diamond cubic Si (space group Fd-3m), complex of the vanadium interstitial and Au at a substitutional site, charge -1, spin 3/2, about C3v symmetry, nucleus: Si with 4 Si at 2.32 to 2.36 Å, 4.81 Å from the atom with the most spin, mean of 3 alike | r2SCAN on HSE06 geometries (remark: sensitive to the k-mesh; the isotropic part lacks core polarization) | A_iso(²⁹Si) -16.4 MHz | anisotropic HF interaction constant b for ²⁹Si (defined by A∥ = a + 2b) -0.46 MHz
4H-SiC, complex of F substituting for C and Be substituting for Si, 4H polytype, charge 0, spin 1/2, on the hexagonal site of Si and the quasi-cubic site of C, about C1 symmetry, nucleus: Si with 3 C at 1.85 to 1.86 Å, with the most spin | HSE06 (remark: this charge is never the stable one; the isotropic part lacks core polarization) | A_iso(²⁹Si) -307 MHz | anisotropic HF interaction constant b for ²⁹Si (defined by A∥ = a + 2b) -61.8 MHz